Task: estimate the r2SCAN result for Nb3AsP2 [Cm, No. 8] (ordered Cm structure with 42% unlike-atom pairs) (remark: doubtful: it includes the strain energy of another functional's geometry).
Answer: E − E(Cm order, 25% unlike pairs) 3.661 meV per atom